Simulation summary

r2SCAN predicts that YAu8Al4 (space group P-1) has an electronic density of states near the Fermi level (within about 0.4 eV) of 0.323 states/eV per atom.
PBEsol predicts that Si substituting for Ge in WGe2 (space group I4/mmm) (1 in 18) has an electronic density of states near the Fermi level (within about 0.4 eV) of 0.266 states/eV per atom.
PBEsol predicts that an Al-for-Sn substitution (Al_Sn) (site 2 of 3) in triclinic HgSn3Pb2S6 (space group P1) (sublattice concentration 1/9) has a computed E_LUMO − E_HOMO of 0.000 eV.
HSE06 predicts that the (010) surface of SrAgBiSe3 (space group P21/m) (6.3 Å film) has a mean nearest-neighbour (NN) spacing of 2.712 Å, an extent of the slab's atomic coordinates along the surface normal of 5.276 Å and a shortest nearest-neighbor distance of 2.594 Å.
Measurements on Al0.40In0.60N (alloy, P63mc) find an optical gap of 2.3 eV (film, 298 K, apparent gap, high residual carrier concentration, optical transmittance). r2SCAN gives a neutral In monovacancy (V_In) (site 2 of 2) in rhombohedral Al2In3N5 (space group R-3m) (cell size N_atoms = 40) a computed widest DOS gap near the Fermi level EF of 1.584 eV and a computed E_LUMO − E_HOMO of 0.000 eV.
PBEsol gives a (100) film of LaIrAl3 (about 9 Å thick, with In for the outermost Al) a vacuum work function of 3.9 eV.
PBEsol gives the (001) surface of Ba4PoI4 (space group C2/m) (10.4 Å film) a surface energy of 0.1 J/m^2.
r2SCAN gives monoclinic YTe2 (space group C2/m) an a of 7.360 Å, a cell length b of 14.52 Å, a c-axis length of 4.235 Å, a ρ of 6.158 g/cm³, a mean nearest-neighbour (NN) spacing of 3.032 Å and a mean nearest-neighbour (NN) distance of yttrium for a coordination number of 8 of 3.201 Å.